transition-state theory on RPBE with r2SCAN+rVV10's prefactor gives a single Co adatom on Cu(100) with Sn in a quarter of its top layer (remark: not checked against measurements; the adatom is metastable, as it's lower once it enters or rearranges the surface; the added element's arrangement is assumed) a rate per path of hopping in the easiest direction (25 °C) of 6800 s⁻¹, a rate per path of hopping in the easiest direction (100 °C) of 410000 s⁻¹, a rate per path of hopping in the easiest direction (250 °C) of 4.3e+07 s⁻¹ and a rate per path of hopping in the easiest direction (400 °C) of 5.8e+08 s⁻¹.
transition-state theory on RPBE predicts that a single Co adatom on Co(0001) with Si in a quarter of its top layer (remark: not checked against measurements; the added element's arrangement is assumed) has a rate per path of hopping in the easiest direction (25 °C) of 2.2e+10 s⁻¹ and a rate per path of hopping in the easiest direction (100 °C) of 5.9e+10 s⁻¹.